Simulation summary

1. AgHgSI (Pmma): r²SCAN+rVV10 m<sub>e</sub>* (DOS) 0.30 m₀, 300 K effective density of conduction-band states N<sub>C</sub> 4.2e+18 per cm³, energy distance from the lowest conduction band to the next 0.64 eV, hole effective mass m<sub>p</sub>* 1.5 m₀, density-of-states mass m<sub>d</sub>* for holes 4.4 m₀, hole effective density of states (Nv) at 300 K 2.3e+20 per cm³
2. Cs<sub>2</sub>MgBe<sub>2</sub>S<sub>4</sub> (C2/m): DFT (r2SCAN) shortest Be–S bond length 2.07 Å, shortest Mg–S bond length 2.57 Å, shortest Cs–S bond length 3.44 Å
3. TaNi14Ga (P4/mmm): DFT (r2SCAN) DOS(E<sub>F</sub>) (with SOC) 1.03 per eV per atom
4. AgVF<sub>6</sub> (P4<sub>2</sub>/mcm): r²SCAN shifted to the HSE06 gap long-wavelength index of refraction 1.98, ε<sub>∞</sub> 3.91, real part of the complex refractive index at 589 nm 2.21, birefringence Δn at long wavelengths 0.024, optical birefringence at 589 nm 0.055, energy at which direct absorption first reaches 1 per micrometre 2.57 eV
5. C5H3CoN8NaO2 (C2/c): r²SCAN+rVV10 effective mass of electrons along the crystallographic c axis 13 m₀
6. LiCa<sub>2</sub>IO<sub>6</sub> (R-3): hybrid DFT (HSE06) computed energy gap 5.03 eV
7. ScHfCoCu (F-43m): DFT (r2SCAN) plasma frequency ω<sub>p</sub> 4.59 eV, √⟨v_F²⟩ 5.00 ×10⁵ m/s, ρλ 12.1 ×10⁻¹⁶ Ω m², current spin polarization 42 %
8. La<sub>4</sub>Zn<sub>3</sub>Al (R-3m): DFT (r2SCAN) σ<sub>abs</sub>/V for a small spherical nanoparticle in water at λ = 400–700 nm 17 μm²/μm³, σ<sub>abs</sub>/V for a small spherical nanoparticle in water at λ = 700–1350 nm 4.4 μm²/μm³